- TaN (space group #187), vacancy-mediated migration of gold, replacing nitrogen, with a nitrogen-site vacancy as its partner: DFT-r2SCAN Bader charge of Au (at the transition state) -0.97 e, magnetic moment of Au (at the transition state) 0 μB, relaxation volume (at the transition state) 21.1 Å³, shortest Au-N distance (at the transition state) 2.10 Å, shortest Au-Ta distance (at the transition state) 2.36 Å
- Ru$_2$Al$_3$ (space group #139), vacancy-mediated migration of gold, replacing ruthenium, with a ruthenium-site vacancy as its partner: DFT-r2SCAN Bader charge of Au (in the lowest state) -2.42 e, magnetic moment of Au (in the lowest state) 0 μB, relaxation volume (in the lowest state) 2.7 Å³, shortest Au-Al distance (in the lowest state) 2.60 Å, shortest Au-Ru distance (in the lowest state) 2.93 Å
- NiSi (space group Pnma), added Au atom, having taken the site of one Ni, which it pushed off: DFT-r2SCAN Bader charge of Au -0.91 e, magnetic moment of Au 0 μB, relaxation volume 22.2 Å³, shortest Au-Si distance 2.40 Å, shortest Au-Ni distance 2.54 Å
- Mo3Al (space group Pm-3n), Au migration by the vacancy mechanism, on Mo's site, paired with a vacancy of Mo: DFT-r2SCAN Bader charge of Au (in the lowest state) -1.45 e, magnetic moment of Au (in the lowest state) 0 μB, relaxation volume (in the lowest state) -2.7 Å³, shortest Au-Al distance (in the lowest state) 2.61 Å, shortest Au-Mo distance (in the lowest state) 2.78 Å
- NbN (space group P-6m2), Au migration by the interstitial mechanism: DFT-r2SCAN Bader charge of Au (in the lowest state) -0.82 e, magnetic moment of Au (in the lowest state) 0.07 μB, relaxation volume (in the lowest state) 28.1 Å³, shortest Au-N distance (in the lowest state) 2.05 Å, shortest Au-Nb distance (in the lowest state) 2.43 Å
- ScAl (space group #221), vacancy-mediated migration of gold, replacing scandium, with a scandium-site vacancy as its partner: DFT-r2SCAN Bader charge of Au (at the transition state) -2.28 e, magnetic moment of Au (at the transition state) 0 μB, relaxation volume (at the transition state) -6.8 Å³, shortest Au-Sc distance (at the transition state) 2.69 Å, shortest Au-Al distance (at the transition state) 2.85 Å
- Os (space group #194), substitutional Au solute on the Os site at the (0001) deformation fault (I2): DFT-r2SCAN Bader charge of Au (on the site nearest the fault plane) -0.38 e, distance from Au to its nearest atom (on the site nearest the fault plane) 2.753 Å, Bader charge of Au (far from the fault) -0.39 e, distance from Au to its nearest atom (far from the fault) 2.728 Å, relaxation volume (far from the fault) 2.8 Å³